Calculated properties

Calculations on Ta3N5 in Cmcm (+1% biaxial strain in the (100) plane) with GLLB-SC yield a calculated minimum direct energy gap of 2.856 eV.
Calculations on KScS2 in C2 with r²SCAN0 yield a calculated minimum direct energy gap of 4.743 eV.